Ba2MgH6 in No. 164, T = 300 K; DFT (r2SCAN); lattice thermal conductivity along the a axis within a single 100 nm grain 3.2 W/m-K; intragrain lattice thermal conductivity along b for a grain size of 100 nm 3.2 W/m-K; phonon thermal conductivity in the c direction inside one 100 nm grain 4.1 W/m-K
YPSe3S in No. 2, T = 300 K; r2SCAN+rVV10; frequency at which the normalised accumulated lattice thermal conductivity reaches 50% 31 1/cm; frequency at which the normalised accumulated lattice thermal conductivity reaches 90% 101 1/cm
Ba6Hf5S16 in No. 139, mobile holes (h⁺); HSE06 + SOC; Seebeck coefficient S at T = 600 K and doping concentration 1e+18 cm⁻³ 704 μV/K; Seebeck coefficient S at T = 600 K and doping concentration 1e+19 cm⁻³ 506 μV/K; Seebeck coefficient S at T = 600 K and doping concentration 1e+20 cm⁻³ 309 μV/K; Seebeck coefficient S at T = 600 K and doping concentration 1e+21 cm⁻³ 114 μV/K
antifluorite rubidium sulfide, mobile holes (h⁺); HSE06 + SOC; Seebeck coefficient S at T = 900 K and doping concentration 1e+18 cm⁻³ 892 μV/K; Seebeck coefficient S at T = 900 K and doping concentration 1e+19 cm⁻³ 694 μV/K; Seebeck coefficient S at T = 900 K and doping concentration 1e+20 cm⁻³ 496 μV/K; Seebeck coefficient S at T = 900 K and doping concentration 1e+21 cm⁻³ 297 μV/K
AgPtO2 in P2/m; DFT (r2SCAN) (remark: without LO-TO splitting); ω_max(Γ) 643 1/cm
BiSbS3 in No. 12; r2SCAN and r2SCAN+rVV10; electronic contribution to the dielectric constant 12.0; ionic permittivity 30.0; optical refractive index 3.46; birefringence magnitude 0.504; reflectance R (hν < Eg) 0.304; electronic polarizability αe 23.9 Å³ per formula unit
HfCuGe in I4/mmm; DFT (r2SCAN); unscreened plasma frequency 4.4 eV; Fermi velocity vF (rms) 0.70 ×10⁶ m/s; ħω_ln 16 meV; root-mean-square phonon energy ħω_2 weighted by electron–phonon coupling 19 meV; λ⟨(ħω)²⟩ 65 meV²; phonon energy ħω where cumulative λ(ω) reaches λ/2 16 meV
MnHfO4 in No. 13, T = 300 K; r2SCAN+U; cubic anharmonic force as a percentage of the harmonic force at classical thermal displacements 12; four-phonon percentage of the total scattering rate of heat-carrying phonons 18; percentage contribution of tunneling to thermal conductivity 8
Ba3Al2P4 in C2/c, holes; HSE06 + SOC; peak thermoelectric power factor per relaxation time at 300 K 7.0 ×10¹⁰ W/(m K² s); peak thermoelectric power factor per relaxation time at 600 K 18 ×10¹⁰ W/(m K² s); peak thermoelectric power factor per relaxation time at 900 K 27 ×10¹⁰ W/(m K² s)
Ca3Ga4O9 in Cmm2, electrons; HSE06 + SOC; peak thermoelectric power factor per relaxation time at 300 K 2.5 ×10¹⁰ W/(m K² s); peak thermoelectric power factor per relaxation time at 600 K 7.1 ×10¹⁰ W/(m K² s); peak thermoelectric power factor per relaxation time at 900 K 12 ×10¹⁰ W/(m K² s)
Mo2GaC MAX phase; DFT (r2SCAN); superconducting gap Δ 1.6 meV; relative spread of the superconducting gap 53 %; London penetration length 51 nm; ξ 36 nm; electronic heat capacity coefficient renormalised by electron-phonon coupling 9.7 mJ/(K² mol of formula units); N(EF) for both spins 0.55 per eV per atom
RbF in Pm-3m; DFT (r2SCAN); mean force-constant self-term for Rb 48 N/m; mean force-constant self-term for F 34 N/m